[HSE06@PBE] Zr3Cl4F2, freestanding sheet, uniaxially strained in-plane by +1.5%, normal to a shortest lattice vector, remaining dimensions unchanged: ionization potential = 4.1 eV
[DFT-r2SCAN] SnSe2, freestanding sheet: ionization potential = 6.4 eV
[DFT-r2SCAN] Si3C5, freestanding sheet, in-plane εxx = εyy = -0.8% (remark: doubtful): ionization potential = 4.9 eV
[RPBE] AsSbSTe2, freestanding sheet, in-plane εxx = εyy = +0.8% (remark: doubtful): ionization potential = 5.6 eV
[DFT-PBE] GeS, freestanding sheet (remark: doubtful: it relaxed to a cell whose proportions differ from the given one's by over 8%): ionization potential = 5.2 eV
[DFT-HSE06] BiSb3Se6, freestanding sheet: ionization potential = 5.8 eV
[PW91] BiSbSeTe2, sheet, +4.5% uniaxial strain in its plane, at right angles to a shortest lattice vector: ionization potential = 5.1 eV
[DFT-PBE] Sn2TiS6, freestanding sheet, in-plane εxx = εyy = +1.5%: ionization potential = 6.5 eV
[DFT-PBEsol] PbO, sheet: ionization potential = 4.6 eV
[r2SCAN+rVV10] Ge2SeTe, freestanding sheet: ionization potential = 4.3 eV
[DFT-PBE] Pb3ZrS8, freestanding sheet: ionization potential = 6.6 eV
[DFT-PBE] VTe2, freestanding sheet: ionization potential = 4.9 eV